Calculated properties

r²SCAN+D3(BJ) predicts that an isolated sheet of HfTaNb2S8 in No. 12 (layer number N = 1) has an average distance from each atom to its closest neighbor of 2.470 Å, a geometric thickness (center to center of the outermost atoms) of 3.127 Å, a length of lattice vector a of 3.438 Å and a cell parameter along the b axis of 11.90 Å.
DFT (r2SCAN) gives the (010) surface plane of MgHf2O5 in No. 63 (10.3 Å thick layer) an average distance from each atom to its closest neighbor of 1.971 Å, a z_max − z_min of the slab's atomic positions of 9.556 Å and a minimum nearest-neighbour distance of 1.861 Å.
DFT (PBEsol) gives the (100) surface of Sr2RuCuO6 in I4/m (5.2 Å film) an average distance from each atom to its closest neighbor of 1.899 Å, a z_max − z_min of the slab's atomic positions of 5.708 Å and a minimum nearest-neighbour distance of 1.717 Å.
DFT (r2SCAN) predicts that the (110) surface plane of Ti2NiAu in No. 99 (4.5 Å thick layer) has an average distance from each atom to its closest neighbor of 2.434 Å, a z_max − z_min of the slab's atomic positions of 2.378 Å and a minimum nearest-neighbour distance of 2.263 Å.
DFT (r2SCAN) predicts that the (11-20) surface plane of BaNi3 in No. 166 (10.2 Å thick layer) has an average distance from each atom to its closest neighbor of 2.459 Å, a z_max − z_min of the slab's atomic positions of 9.034 Å and a minimum nearest-neighbour distance of 2.303 Å.
DFT (PBEsol) predicts that a (0001) slab of Co2AlGe2 (film thickness ~9 Å, plane indexed on the ordered lattice, Ga replacing the outermost Ge atoms) has an average distance from each atom to its closest neighbor of 2.360 Å, a geometric thickness (center to center of the outermost atoms) of 8.061 Å and a separation between a replacement atom and the closest atom in the rest of the thin film of 2.471 Å.
DFT (PBEsol) gives a (0001) slab of Sc4Ir2Si (film thickness ~15 Å, plane indexed on the ordered lattice, Y replacing the outermost Sc atoms) an average distance from each atom to its closest neighbor of 2.738 Å, a geometric thickness (center to center of the outermost atoms) of 13.30 Å and a separation between a replacement atom and the closest atom in the rest of the thin film of 2.904 Å.
DFT (r2SCAN) predicts that the (0001) surface plane of Mg6Ir2Ag in No. 164 (8.5 Å thick layer) has an average distance from each atom to its closest neighbor of 2.696 Å, a z_max − z_min of the slab's atomic positions of 7.130 Å and a minimum nearest-neighbour distance of 2.604 Å.
hybrid DFT (HSE06) gives the (001) surface plane of CsBF4 (cesium tetrafluoroborate) in No. 62 (11.5 Å thick layer) an average distance from each atom to its closest neighbor of 1.683 Å, a z_max − z_min of the slab's atomic positions of 10.51 Å and a minimum nearest-neighbour distance of 1.382 Å.
hybrid DFT (HSE06) predicts that the (100) surface plane of MgHg2Zn2Te5 in No. 44 (4.4 Å thick layer) has an average distance from each atom to its closest neighbor of 2.665 Å, a z_max − z_min of the slab's atomic positions of 3.266 Å and a minimum nearest-neighbour distance of 2.579 Å.
hybrid DFT (HSE06) gives the (11-20) surface plane of SnGe4Se2Te3 in No. 160 (8.3 Å thick layer) an average distance from each atom to its closest neighbor of 2.692 Å, a z_max − z_min of the slab's atomic positions of 6.656 Å and a minimum nearest-neighbour distance of 2.500 Å.
DFT (r2SCAN) gives the (001) surface plane of Nb5Ru6Pt in No. 71 (19.0 Å thick layer) an average distance from each atom to its closest neighbor of 2.623 Å, a z_max − z_min of the slab's atomic positions of 17.53 Å and a minimum nearest-neighbour distance of 2.472 Å.